Simulation summary

formula & symmetry & case & method & remark & result \\
\hline
Mo occupying a single Al vacancy 5.5 Å below the γ-TiAl(110) surface with Al termination & - & Miller indices refer to the four-atom cell & BEEF-vdW on rescaled rev-vdW-DF2 geometries & the same calculation in rev-vdW-DF2 missed its lab check on pure metals & E_sub (Mo replacing Al, solid Mo and Al as references) 0.71 eV \\
a-InGaZnO4 (cooling rate 3 K/ps) & - & O atom (bonded to 1 In and 2 Ga; 3.39 Å from the defect) at an O vacancy (charge 0; the missing O was bonded to 1 In, 1 Ga and 2 Zn; nearest metals Ga at 1.7 Å, Zn at 1.7 Å, In at 2.6 Å, Zn at 2.8 Å and Ga at 3.7 Å) & HSE06 on r2SCAN geometries & such values missed their lab check; a learned potential made the glass & ¹⁷O quadrupolar coupling constant C_Q 5.41 MHz \\
SiGe (space group F-43m) doped with 3.7×10²⁰ cm⁻³ Ga occupying 1.56% of the Si sublattice & - & ordered alloy, neutral dopants in a periodic supercell, undoped r2SCAN lattice parameters, without SOC & TASK on r2SCAN geometries & not checked against measurements & conduction band energy at the L point with respect to the CBM in the pristine host 0.541 eV; doping-induced shift of the L valley relative to the conduction band edge -0.005 eV \\
the gas-phase reaction CoCp(CO)2 + H2O → Co(OH)(CO)2 + CpH & - & - & transition-state theory on ωB97M-V//PBE0-D3(BJ) & not checked against measurements; the products need a change of spin; the barrier from the reactants' complex may be much higher & base-10 logarithm of the per-molecule reaction rate in s⁻¹ at 200 °C and p(co-reactant) = 100 Pa -15.9; base-10 logarithm of the per-molecule reaction rate in s⁻¹ at 300 °C and p(co-reactant) = 100 Pa -12.7; base-10 logarithm of the per-molecule reaction rate in s⁻¹ at 400 °C and p(co-reactant) = 100 Pa -10.4 \\
transition state of the gas-phase protolysis CoCp(CO)2 + CH3OH → Co(CH3O)(CO)2 + CpH & - & triplet pathway & ωB97X-D3(BJ) & - & interatomic distance R(Co-C) of the cleaving bond 2.24 Å; breaking-bond Co-C MBO 0.60; interatomic distance R(H-O) of the cleaving bond 1.50 Å; breaking-bond H-O MBO 0.21; length of the forming Co–O bond 1.96 Å; Co–O Mayer bond order (forming bond) 0.52 \\
monoclinic HfO2 & P21/c & interstitial Ag, in its lowest form at each charge & HSE06 & the supercell may bias an open shell's anisotropy; not checked against measurements & algebraically smallest eigenvalue of P_ij, the elastic dipole tensor, in the +2 charge state with E_F at the valence-band edge (positive if the crystal expands) 7.0 eV; intermediate principal component of the defect elastic dipole in charge state +2, Fermi energy at the valence-band maximum, positive for a defect that expands the host 18.2 eV; highest principal component of the elastic dipole tensor, P_max (charge state +2, Fermi level at the valence band maximum, positive for expansion of the host) 20.6 eV \\
Mo(110), with half a layer of O in threefold hollows (2×1) & - & O atom (bonded to 2 H, and to Mo of the surface) of intact adsorbed H2O, coverage 0.89 per nm² & PBEsol ΔSCF on r2SCAN+rVV10 geometries & - & O 1s binding energy (referenced to the Fermi level, calibrated to one measured line) 533.81 eV \\
amorphous Si3N4 with 4.3 NH2 and 4.3 NH per nm² & - & HfCl4 adsorbed on a full inhibitor layer of benzenethiol (bound by PhSH + NH2* → C6H5S* + NH3; 3.4 per nm²), 1.16 nm² cell, gas at 10 Pa & transition-state theory on r2SCAN+rVV10 & not checked against measurements; one patch of a glass that a learned potential made; the slab has a lower form; with estimated vibrations & log10 θ_mol,eq (fractional, non-reactive) at 250 °C -9.0 \\
an interstitial O2 molecule in amorphous Ga-Zn oxide (Ga:Zn = 1:2) & - & charge 0, as a triplet O2 molecule, with O bonded to no metal, and O bonded to no metal & r2SCAN & a learned potential made the glass & bond length d(O-O) 1.208 Å; highest defect-mode frequency in the harmonic, fixed-host approximation 1581 1/cm; average partial charge of that oxygen from Bader analysis -0.03 e \\
aqueous conversion of [Hf(HO2)2(O2)(OH)2]²⁻ (distorted pentagonal bipyramidal, singlet, ligand bound by 4 O and 1 OH, protonated at O and coordinated O) to [Hf(HO2)3(OH)3]²⁻ (pentagonal bipyramidal, singlet, ligand bound by 3 O and 1 OH, protonated at O ×2 and coordinated O) & - & balanced by liquid water; ligand, in any protonation state: peroxide & ωB97M-V/SMD//B3LYP-D4 with no outer waters & not checked against measurements & standard free energy change ΔG° at 25 °C 13.5 kJ/mol \\
HBr/H(1 ML, fcc)/Co(0001) & - & intact molecule, surface coverage 1.19 nm^-2 & r2SCAN+rVV10 & - & minimum non-bonding separation of adsorbate H from surface Co 3.08 Å; largest Δd(Br-H) on adsorption 0.007 Å \\
Σ25 (430)[001] symmetric tilt grain boundary in CsCl-type RhAl & - & - & RPBE & not checked against measurements; may depend on the cell's size & GB energy 1.272 J m-2 \\